Within DD-RSH-CAM, NaBa2O6At (Fm-3m) is found to have a calculated bandgap of 4.17 eV.